compound, space group, case, method, result
Ni7PdIn4, No. 187, -, GGA-PBEsol, electronic density of states near the Fermi level (within about 0.4 eV) 0.828 states/eV per atom
Mn3B4, No. 71, -1.6% biaxial strain parallel to (100), PBEsol+DMFT, highest long-lived on-site d-electron moment in the paramagnetic (PM) phase 1.135 μB; highest instantaneous on-site magnetic moment of the d electrons 2.155 μB; mass enhancement m*/m 2.849
K3BP2, No. 15, -, DD-RSH-CAM, calculated bandgap energy 3.11 eV
Ag6AsPS6, No. 146, under 1.5 GPa pressure, r²SCAN, volumetric strain -4.194 %